bare copper(111), reaction [C5H9O2]* + HfCp(NMe2)3 → NMe2* + [C5H9O2]Hf(C5H5)(NMe2)2* (HfCp(NMe2)3 = (cyclopentadienyl)tris(dimethylamido)hafnium) at a full inhibitor layer of pivalic acid (bound by tBuCOOH → C5H9O2* + ½ H2; 3.4 per nm²), less one molecule per cell,, 1.48 nm² supercell | r²SCAN+rVV10 | Bader atomic charge of the Cu atom taking part in the reaction, at the transition state: 0.22 e | Bader atomic charge of the O atom taking part in the reaction, at the transition state: -1.31 e | Bader atomic charge of the Hf atom taking part in the reaction, at the transition state: 2.40 e | Bader atomic charge of the N atom taking part in the reaction, at the transition state: -1.08 e